Calculated properties

1. U$_2$PN$_2$ (11$\bar{2}$0) surface (P$\bar{3}$m1, trigonal), slab thickness = 5.6 Å: PBEsol surface energy 1.78 J/m²
2. BaAg$_2$SnS$_2$Se$_2$ (100) surface (C2, monoclinic), slab thickness = 8.2 Å: vdW-DF-C09 (remark: doubtful: it includes the strain energy of another functional's geometry) surface energy 0.47 J/m²
3. SrCo2Ga2 (I4/mmm), (100) surface, 4.1 Å film: r2SCAN surface energy 1.00 J/m²
4. TiPd$_5$Cu$_2$ (100) surface (I4/mmm, tetragonal), slab thickness = 7.9 Å: HSE06 (remark: doubtful: it includes the strain energy of another functional's geometry) surface energy 1.60 J/m²
5. In2Al2NP3 (P3m1), (11-20) surface, 3.8 Å film: r2SCAN surface energy 0.63 J/m²
6. Ca$_3$InN$_3$ (0001) surface (P6$_3$/m, hexagonal), slab thickness = 12.5 Å: rMS-RPBEl (remark: doubtful: it includes the strain energy of another functional's geometry) surface energy 0.45 J/m²
7. Ga$_3$B$_2$NP$_4$ (11$\bar{2}$0) surface (R3m, rhombohedral), slab thickness = 6.9 Å: HSE06 (remark: doubtful: it includes the strain energy of another functional's geometry) surface energy 0.71 J/m²
8. Nb$_2$Cu (101) surface (I4/mcm, tetragonal), slab thickness = 3.8 Å: CHGNet 0.3.0 (machine-learned potential) surface energy 1.73 J/m²